Formula & Symmetry & Case & Functional & Remark & Result \\
\hline
free-standing Hf0.5Zr0.5O2 slab (parent phase: polar orthorhombic Pca21, orientation: (001), cation layers: 6) & - & polar axis c, Hf and Zr in alternate planes, 1×2 cell, with 2 × (OH⁻ added on the positive face and H⁺ added on the negative face), doped with 1 La for Hf and 1 F for O per 53 Å² cell, dopants in the outermost cation layer at the polarization's positive face & PBEsol on r2SCAN+rVV10 geometries & not checked against measurements & La substitution energy, hexagonal La2O3 and HF consumed and monoclinic HfO2 and H2O produced -2.133 eV per La \\
Zn-Ge co-doped h-BN-like GaN (16.7% Zn, 16.7% Ge of cation sites), constrained to be planar & - & fully relaxed Ga32Zn8Ge8N48 supercell, one special quasi-random structure & HSE06 on r2SCAN+rVV10 geometries & this method missed its lab check & calculated band gap (counting any defect levels) 2.03 eV \\
4H-SiC & P63mc & Be on Si's site next to Mg on Si's site, in its lowest form at each charge & HSE06 & not checked against measurements & formation energy change ΔE_form of the defect in charge state 0 for a -1.5% hydrostatic change in cell volume 120 meV; formation energy change ΔE_form of the defect in charge state 0 for a +1.5% hydrostatic change in cell volume -132 meV; formation energy at +2% (001) biaxial strain relative to the unstrained crystal, q = 0 -313 meV; formation energy at -1% strain under [100] uniaxial stress relative to the unstrained crystal, charge state 0, energetically most favourable orientation -62 meV; formation energy at +1% strain under [100] uniaxial stress relative to the unstrained crystal, charge state 0, energetically most favourable orientation -115 meV \\
(CH3)2NNH2* dissociation into N(CH3)2* and NH2* on Br-precovered Mo(110) (5.3 Br/nm²) & - & A = 1.12 nm² & rev-vdW-DF2 & the layer rearranges into a higher form than its reference, and a lower one may exist & nitrogen–nitrogen distance in the transition structure (bond being broken) 1.85 angstrom; magnitude of the imaginary vibrational wavenumber at the saddle point, slab kept rigid 502 cm-1; Q_ads^TS (Bader, net) -0.20 e; zero-point energy correction to the forward activation energy -0.08 eV \\
T-phase (P42/nmc) ZrO2 (101) film with 6 layers of metal ions and vacuum on both sides & - & indexed on a 3.6 × 3.6 × 5.2 Å cell, with 2 H2O taken up on each face, doped with 1 La for Zr and 1 interstitial H per 45 Å² cell, dopants in the middle layers & LDA on r2SCAN+rVV10 geometries & not checked against measurements; sensitive to the arrangement of H & vacuum-level step change abs(ΔE_vac(doped) − ΔE_vac(undoped)) 0.54 eV \\
cubic ScAl & Pm-3m & vanadium-on-scandium substitution, chemical potentials bounded by the elemental phases or spontaneous vacancy formation, competing compounds not considered & PBEsol on r2SCAN geometries & not checked against measurements & solution energy of V under Sc-rich conditions, relative to bulk V 1.54 eV; solution energy of V under Al-rich conditions, relative to bulk V 0.61 eV \\
intermediate in the aqueous cleavage of the W-O bond of WO2(OH)-OWO2OH (a cluster model of WO3) by NH2OH (by its O) & - & 3 further explicit waters, etchant at 1 mol/L, a path on which the metal first binds the new group; at this point: with the bond whole and a new group other than water on the metal & ωB97M-V/SMD//B3LYP-D4 & - & Wiberg bond index (WBI) for the W-O bond to the departing group 0.75; intrinsic atomic orbital (IAO) charge on the W center 2.04 e; leaving O atom charge (IAO) -0.83 e \\
luzonite Ga3AlAs4 & P-43m & nitrogen interstitial (N_i), alloy with ordered site occupancies & r2SCAN with HSE06 band edges & a lower state may be missing & lowest value of q among the stable charge states -1 e \\